Crystal & Space group & Case & Functional & Remark & Result \\
\hline
AlBNSb & P-6m2 & - & PET-MAD-S 1.6+D3(BJ) (machine-learned potential) & - & elastic constant C44 0.88 GPa \\
KScHf$_{2}$O$_{6}$ & Amm2 & - & MACE-MPA-0 (machine-learned potential) & - & bulk modulus 133 GPa \\
Al2 Ga1 In1 P4 & R3m & -2% biaxial strain in the (0001) plane & DFT (PBEsol) & - & lowest optical phonon at the zone centre (negative if imaginary) 49.67 cm⁻¹ \\
GeSi$_{2}$ & C2/m & - & PBE0@PBE & - & theoretical smallest direct gap 2.291 eV \\
TaAl$_{5}$ & R$\bar{3}$c & +2.25% [0001] uniaxial strain & DFT (PBEsol) & - & mean transverse strain -0.533 % \\
Zn2SnSiO6 & R3 & - & r2SCAN meta-GGA & - & volume 10.1 Å³ per atom \\
TiSSe & - & nanosheet, uniaxial strain ε$_{yy}$ = -1.2%, y in-plane and ⊥ shortest lattice vector & GFN1-xTB (tight binding) & doubtful: the gap is so narrow that the bands may be crossed or inverted & theoretical smallest direct gap 0.052 eV \\
AlB2-type NbB2 & P6/mmm & +2.4% biaxial strain in the (0001) plane & r2SCAN meta-GGA & without LO-TO splitting & highest zone-center phonon frequency 704 cm⁻¹ \\
InGa$_{2}$AlO$_{6}$ & Cm & +1% biaxial strain parallel to (001) & MACE-MPA-0 (machine-learned potential) & - & energy relative to the unstrained cell 2.052 meV/atom; mean in-plane stress, positive in tension 2.821 GPa \\
SiGe$_{7}$ & Amm2 & under uniaxial strain of +2% in the [010] direction, other dimensions fixed & GFN1-xTB (tight binding) & - & lowest optical phonon at the zone centre (negative if imaginary) 53.25 cm⁻¹ \\
AgCuSnSe$_{3}$ & Cm & -0.75% [100] uniaxial strain & PBE+D3 & - & volume 25.4 Å³ per atom \\
NaMn3Fe2O8 & R3m & at 3 GPa & DFT (PBEsol) & - & net magnetic moment 0.86 μB per atom \\
LaBi$_{2}$ & Cmce & -2% biaxial strain parallel to (010) & PET-OMat-S (machine-learned potential) & - & energy relative to the unstrained cell 9.272 meV/atom; mean in-plane stress, positive in tension -2.245 GPa \\
Sn3Ge2SiN8 & C2/m & +2% uniaxial strain along [001] & DFT (PBEsol) & - & mean electron effective mass 0.14 electron masses \\
SnSiGe$_{2}$ & P$\bar{4}$m2 & - & DFT (PBE) & - & bulk modulus 56 GPa \\
SrZrNi$_{4}$P$_{4}$ & C2/m & -1.5% biaxial strain parallel to (100) & DFT (PBEsol) & - & longest distance from Sr to its first shell of neighbours 3.057 Å; strain normal to the (100) plane 1.291 % \\
tungsten disulfide (WS$_{2}$) & - & nanosheet, uniaxial strain ε$_{yy}$ = +0.5%, y in-plane and ⊥ shortest lattice vector & HSE06@PBE & - & theoretical band gap 2.46 eV \\
HgZnTe2 & R3m & +2% biaxial strain in the (11-20) plane, other dimensions held & Stillinger-Weber (force field) & - & energy relative to the unstrained cell 8.082 meV/atom; mean in-plane stress, positive in tension 2.038 GPa \\
Ba$_{2}$ZnSeO$_{6}$ & Fm$\bar{3}$m & using the Ba$_{2}$ZnTeO$_{6}$ cell parameters & DFT (PBE) & doubtful & theoretical band gap 0.00 eV \\
Ga$_{3}$AlN$_{4}$ & P3m1 & under 10 GPa & DFT (PBE) & - & volume 11.2 Å³ per atom \\
InAl3P2As2 & Pmm2 & +1.5% biaxial strain in the (010) plane & PBE0@PBE & - & theoretical band gap 2.45 eV \\
Nb$_{3}$AlC$_{2}$ & P6$_{3}$/mmc & +2% biaxial strain parallel to (0001) & DFT (PBEsol) & - & density of states within about 0.4 eV of the Fermi level 0.352 states/eV per atom; energy relative to the unstrained cell 13.59 meV/atom; mean in-plane stress, positive in tension 7.964 GPa \\
HfTiSi2 & P21/m & +3% biaxial strain in the (100) plane & MACE-MPA-0 (machine-learned potential) & - & volume 16.7 Å³ per atom \\
Pd$_{2}$Au & Cmcm & under 2 GPa & optB88-vdW & - & volume 16.1 Å³ per atom \\